Computed values

Task: estimate the RPBE result for tetragonal Ba₃HfTi₂O₉ (P4mm) (remark: doubtful: it includes the strain energy of another functional's geometry).
Answer: formation energy -2.95 eV per atom

Task: estimate the PBE result for CsCl-type PdMg (Pm3̄m).
Answer: DOS within ~0.2 eV of EF 0.430 states/eV per atom and average vF 6.462 10⁵ m/s

Q: What does PET-MAD-S 1.6 (machine-learned potential) give for monoclinic ordered Zr₀.₂₅Ti₀.₇₅Si (Pm) (+1% biaxial strain in the (001) plane, other dimensions held)?
A: The strain energy is 3.219 meV atom⁻¹ and the average in-plane stress (tensile positive) is 3.248 GPa.

Q: What does SevenNet-l3i5 (machine-learned potential) give for tetragonal Ba₂TaSnO₆ (P4/mmm) (+2.4% biaxial strain in the (001) plane)?
A: The volume is 15.3 Å³ per atom.

Task: estimate the r2SCAN result for Pb2SnTiO6 (P4mm).
Answer: mh* (harmonic average over directions) 0.700 m_0

Task: estimate the WC result for orthorhombic MgAg₂ (Cmcm) (at 12 GPa) (remark: doubtful: it relaxed to a cell whose proportions differ from the given one's by over 8%).
Answer: volume 15.6 Å³ per atom

Q: What does PET-MAD-S 1.6+D3(BJ) (machine-learned potential) give for cuprous bromide-IV?
A: The lowest optical phonon frequency at Γ (imaginary shown as negative) is 42.42 1/cm.

Task: estimate the vdW-DF-C09 result for orthorhombic SnPbO₂ (Cmc2₁) (+4.5% biaxial strain in the (001) plane, other dimensions held) (remark: doubtful).
Answer: mh* (harmonic average over directions) 1.858 m_0

Task: estimate the r2SCAN result for hexagonal Ti₂SiPb (P6̄m2) (remark: doubtful: it includes the strain energy of another functional's geometry).
Answer: formation energy -0.20 eV per atom

Task: estimate the PBE result for rhombohedral GeSi₃C (R3m) (+2.4% biaxial strain in the (0001) plane).
Answer: perpendicular strain ε⊥ along the (0001) normal -0.869 %

Task: estimate the LDA result for Ca2TiRuO6 (P4/mmm).
Answer: volume 11.0 Å³ per atom

Task: estimate the PBE result for orthorhombic Mn₃Fe₉Co₄ (Pmmm) (+0.75% uniaxial strain along [001]).
Answer: volume 11.4 Å³ per atom

Task: estimate the r2SCAN result for rhombohedral potassium niobium oxide (R3m) (+1% uniaxial strain along [11-20]).
Answer: electron effective mass 0.63 m_0

Task: estimate the PBEsol result for a freestanding sheet of CdMnCl₄ (+1% uniaxial strain in its plane, at right angles to a shortest lattice vector).
Answer: ionisation energy 6.20 eV

Task: estimate the PBEsol result for tetragonal lithium zinc thiophosphate (I4̄) (remark: without LO-TO splitting).
Answer: highest-frequency Γ mode without LO–TO splitting 545 1/cm

Task: estimate the PBE result for trigonal Ti₃SSe₅ (P3m1).
Answer: calculated Eg 0.00 eV

Task: estimate the PBE result for cubic NbNiSi (F4̄3m).
Answer: DOS within ~0.2 eV of EF 0.955 states/eV per atom and average vF 3.062 10⁵ m/s

Q: What does PBE give for orthorhombic ordered Ba₀.₅Sr₀.₅RuO₃ (Amm2) (+1% uniaxial strain along [100])?
A: The DOS within ~0.2 eV of EF is 0.629 states/eV per atom, the spin polarization near EF is -7.41 %, the maximum atom-resolved spin moment is 0.228 Bohr magnetons, the strain energy is 1.026 meV atom⁻¹ and the σ (uniaxial, tension positive) is 2.438 GPa.

Task: estimate the PBEsol result for ScNbO4 (P-4m2) (at 3 GPa).
Answer: volume 10.2 Å³ per atom

Task: estimate the LDA result for monoclinic Co₃Ni₂Si₁₀ (C2/m) (+2.25% shear strain between [100] and [010]).
Answer: DOS within ~0.4 eV of EF 0.205 states/eV per atom, strain energy 1.094 meV atom⁻¹ and τ 1.248 GPa

Task: estimate the r2SCAN result for monoclinic AlW₂Mo₃ (Pm) (+2% biaxial strain in the (100) plane).
Answer: DOS within ~0.2 eV of EF 0.534 states/eV per atom, strain energy 17.29 meV atom⁻¹ and average in-plane stress (tensile positive) 8.708 GPa

Q: What does SCAN give for tetragonal Hg₂In (I4/mmm)?
A: The DOS within ~0.2 eV of EF is 0.336 states/eV per atom and the average vF is 13.18 10⁵ m/s.

Task: estimate the PBEsol result for L10 AuCu (+0.5% biaxial strain in the (001) plane).
Answer: perpendicular strain ε⊥ along the (001) normal -0.733 %

Task: estimate the PET-OMat-S (machine-learned potential) result for Heusler Co₂MnSb (Fm3̄m).
Answer: volume 13.5 Å³ per atom